First-principles data

- LaPd$_{12}$Bi$_3$ [P4/mmm]: r²SCAN nearest-neighbour Pd–Pd distance 2.85 Å, shortest Pd–Bi distance 2.87 Å, shortest La–Pd distance 2.94 Å